| Compound | Symmetry | Theory | net magnetic moment μ [μB per atom] |
|---|---|---|---|
| K5BP2Cl2 | Cmmm | r2SCAN+rVV10 | 0.00 |
| YAu₉ | P4/m | DFT (r2SCAN) | 0.00 |